DFT results

crystal  symmetry  case  method  remark  result
monoclinic Zn₆SeTe₅  #6  -  DFT-PBEsol  -  theoretical max. energy gap near EF 0.913 eV; theoretical E_LUMO − E_HOMO 0.913 eV
triclinic SbAs₃N₄O₄  #1  -  DFT (r2SCAN)  -  θD from the mean sound velocity 310.0 K
monoclinic Pb₃SnSe₂Te₂  #8  -  TM  doubtful: it includes the strain energy of another functional's geometry  E_f -0.43 eV per atom
rhombohedral Mn₂Cr₃GaS₈  #166  -  TM  -  max. atomic spin moment ms 4.058 μ_B
chalcostibite CuSbS₂  -  C dopant on a S site (CS) (3-fold site), 12.5% C  DFT (r2SCAN)  -  theoretical E_LUMO − E_HOMO 0.000 eV
tetragonal Ti₂Pt₂Pd  #127  Ir dopant on a Pt site (IrPt), 1 in 12  SCAN+rVV10  -  electronic DOS in a window of about ±0.4 eV centered on the Fermi energy 0.549 states/eV per atom
orthorhombic InGaPAs  #25  N dopant on a P site (NP) (next to 2 Ga and 2 In), 1 in 8  hybrid DFT (HSE06)  doubtful: it includes the strain energy of another functional's geometry  substitution energy 1.54 eV
MnP-type PdSi  -  Zn dopant on a Pd site (ZnPd), 1 in 16  DFT (r2SCAN)  -  electronic DOS in a window of about ±0.4 eV centered on the Fermi energy 0.286 states/eV per atom
monoclinic Cs₂Ga₂AsPO  #8  -  SevenNet-l3i5 (machine-learned potential)  -  bulk elastic modulus 19 GPa
Pb6STe5  P-3m1  (10-10) surface, 7.8 Å film  vdW-DF-cx  -  CBM depth below vacuum 4.27 eV
triclinic Y₂Nb₂C₃  #2  neutral N at an interstitial site (Nᵢ), 35-atom cell  vdW-DF3-opt1  -  electronic DOS in a window of about ±0.4 eV centered on the Fermi energy 0.437 states/eV per atom
monoclinic CaZnAs  #12  (010) slab, 10.5 Å film  DFT (r2SCAN)  -  CBM depth below vacuum 2.87 eV
monoclinic AsP₅  #8  -  r2SCAN+rVV10  -  CBM effective mass 0.27 mₑ
LaNbO4  I41/a  Ga substituting for Nb, 1 in 8  MACE-MPA-0 (machine-learned potential)  -  substitution energy 5.62 eV
orthorhombic FeSO₄  #31  (100) slab, 11.9 Å film  hybrid DFT (HSE06)  not the ground state  theoretical band gap 4.10 eV
Au2MgSiS3Se  Cm  -  DFT-PBEsol  -  average volume per atom 21.2 Å³ per atom